At the a collision-limit estimate on ωB97M(2)//PBE0-D3(BJ) level, the gas-phase reaction Ru(C4H6)(CO)3 → Ru(C4H6)(CO)2 + CO (C4H6: butadiene) (remark: not checked against measurements) shows a log10 of an upper bound on the high-pressure rate constant in s⁻¹ at 200 °C of -0.8, a log10 of an upper bound on the high-pressure rate constant in s⁻¹ at 300 °C of 2.5 and a log10 of an upper bound on the high-pressure rate constant in s⁻¹ at 400 °C of 4.9.

At the a collision-limit estimate on r2SCAN-D4//PBE0-D3(BJ) level, the gas-phase reaction Sc(NEtMe)3 → Sc(NEtMe)2 + NEtMe (remark: not checked against measurements) shows a log10 of an upper bound on the high-pressure rate constant in s⁻¹ at 200 °C of -16.9, a log10 of an upper bound on the high-pressure rate constant in s⁻¹ at 300 °C of -10.4 and a log10 of an upper bound on the high-pressure rate constant in s⁻¹ at 400 °C of -5.8.

According to a collision-limit estimate on r2SCAN-D4//PBE0-D3(BJ), the gas-phase reaction Ga(mmp) → Ga + mmp (mmp: 1-methoxy-2-methyl-2-propoxo) (remark: not checked against measurements) has a log10 of an upper bound on the high-pressure rate constant in s⁻¹ at 200 °C of -27.7, a log10 of an upper bound on the high-pressure rate constant in s⁻¹ at 300 °C of -19.9 and a log10 of an upper bound on the high-pressure rate constant in s⁻¹ at 400 °C of -14.4.

According to a collision-limit estimate on ωB97M(2)//PBE0-D3(BJ), the gas-phase reaction TaCl5(CO) → TaCl5 + CO (remark: not checked against measurements; at the collision or kT/h limit) has a log10 of an upper bound on the high-pressure rate constant in s⁻¹ at 200 °C of 13.0.

At the a collision-limit estimate on ωB97M(2)//PBE0-D3(BJ) level, the gas-phase reaction AlCl2(iPr-amd) → AlCl2 + iPr-amd (iPr-amd: N,N'-diisopropylacetamidinato) (remark: not checked against measurements) shows a log10 of an upper bound on the high-pressure rate constant in s⁻¹ at 200 °C of -38.3, a log10 of an upper bound on the high-pressure rate constant in s⁻¹ at 300 °C of -28.0 and a log10 of an upper bound on the high-pressure rate constant in s⁻¹ at 400 °C of -20.7.

According to a collision-limit estimate on r2SCAN-D4//PBE0-D3(BJ), the gas-phase reaction YCp2(iBu) → YCp2 + iBu (remark: not checked against measurements) has a log10 of an upper bound on the high-pressure rate constant in s⁻¹ at 200 °C of -8.4, a log10 of an upper bound on the high-pressure rate constant in s⁻¹ at 300 °C of -3.2 and a log10 of an upper bound on the high-pressure rate constant in s⁻¹ at 400 °C of 0.4.

According to a collision-limit estimate on CCSD(T)//PBE0-D3(BJ), the gas-phase reaction B(iBu)Cl2 → BCl2 + iBu (remark: not checked against measurements) has a log10 of an upper bound on the high-pressure rate constant in s⁻¹ at 200 °C of -27.7, a log10 of an upper bound on the high-pressure rate constant in s⁻¹ at 300 °C of -19.4 and a log10 of an upper bound on the high-pressure rate constant in s⁻¹ at 400 °C of -13.6.

According to a collision-limit estimate on r2SCAN-D4//PBE0-D3(BJ), the gas-phase reaction TaEt5 → TaEt4 + Et (remark: not checked against measurements) has a log10 of an upper bound on the high-pressure rate constant in s⁻¹ at 200 °C of -0.7, a log10 of an upper bound on the high-pressure rate constant in s⁻¹ at 300 °C of 3.0 and a log10 of an upper bound on the high-pressure rate constant in s⁻¹ at 400 °C of 5.6.

At the a collision-limit estimate on CCSD(T)//PBE0-D3(BJ) level, the gas-phase reaction SiI(OMe)3 → SiI(OMe)2 + OMe (remark: not checked against measurements) shows a log10 of an upper bound on the high-pressure rate constant in s⁻¹ at 200 °C of -35.9, a log10 of an upper bound on the high-pressure rate constant in s⁻¹ at 300 °C of -26.2 and a log10 of an upper bound on the high-pressure rate constant in s⁻¹ at 400 °C of -19.4.

At the a collision-limit estimate on r2SCAN-D4//PBE0-D3(BJ) level, the gas-phase reaction As(NMe2) → As + NMe2 (remark: not checked against measurements; a ground state's spin is unsure) shows a log10 of an upper bound on the high-pressure rate constant in s⁻¹ at 200 °C of -5.2, a log10 of an upper bound on the high-pressure rate constant in s⁻¹ at 300 °C of -1.4 and a log10 of an upper bound on the high-pressure rate constant in s⁻¹ at 400 °C of 1.3.

According to a collision-limit estimate on ωB97M-V//PBE0-D3(BJ), the gas-phase reaction [AlH2Me]2 → 2 AlH2Me (remark: not checked against measurements) has a log10 of an upper bound on the high-pressure rate constant in s⁻¹ at 200 °C of 2.5, a log10 of an upper bound on the high-pressure rate constant in s⁻¹ at 300 °C of 5.1 and a log10 of an upper bound on the high-pressure rate constant in s⁻¹ at 400 °C of 7.0.

At the a collision-limit estimate on CCSD(T)//PBE0-D3(BJ) level, the gas-phase reaction Hf(NMe2)3(OH) → Hf(NMe2)2(OH) + NMe2 (remark: not checked against measurements) shows a log10 of an upper bound on the high-pressure rate constant in s⁻¹ at 200 °C of -23.9, a log10 of an upper bound on the high-pressure rate constant in s⁻¹ at 300 °C of -16.3 and a log10 of an upper bound on the high-pressure rate constant in s⁻¹ at 400 °C of -11.0.

At the a collision-limit estimate on PBE0-D3(BJ) level, the gas-phase reaction ReCp(CO)2(thf) → ReCp(CO)2 + THF (thf: tetrahydrofuran) (remark: not checked against measurements) shows a log10 of an upper bound on the high-pressure rate constant in s⁻¹ at 200 °C of 5.4, a log10 of an upper bound on the high-pressure rate constant in s⁻¹ at 300 °C of 7.8 and a log10 of an upper bound on the high-pressure rate constant in s⁻¹ at 400 °C of 9.5.

At the a collision-limit estimate on ωB97M(2)//PBE0-D3(BJ) level, the gas-phase reaction InH2(nPr) → InH2 + nPr (remark: not checked against measurements) shows a log10 of an upper bound on the high-pressure rate constant in s⁻¹ at 200 °C of -9.9, a log10 of an upper bound on the high-pressure rate constant in s⁻¹ at 300 °C of -4.9 and a log10 of an upper bound on the high-pressure rate constant in s⁻¹ at 400 °C of -1.5.

According to a collision-limit estimate on ωB97M(2)//PBE0-D3(BJ), the gas-phase reaction SiF3(NHtBu) → SiF3 + NHtBu (remark: not checked against measurements) has a log10 of an upper bound on the high-pressure rate constant in s⁻¹ at 200 °C of -33.1, a log10 of an upper bound on the high-pressure rate constant in s⁻¹ at 300 °C of -23.8 and a log10 of an upper bound on the high-pressure rate constant in s⁻¹ at 400 °C of -17.4.

At the a collision-limit estimate on PBE0-D3(BJ) level, the gas-phase reaction Rh(dmap)3 → Rh(dmap)2 + dmap (dmap: 1-dimethylamino-2-propoxo) (remark: not checked against measurements) shows a log10 of an upper bound on the high-pressure rate constant in s⁻¹ at 200 °C of 4.2, a log10 of an upper bound on the high-pressure rate constant in s⁻¹ at 300 °C of 7.5 and a log10 of an upper bound on the high-pressure rate constant in s⁻¹ at 400 °C of 9.7.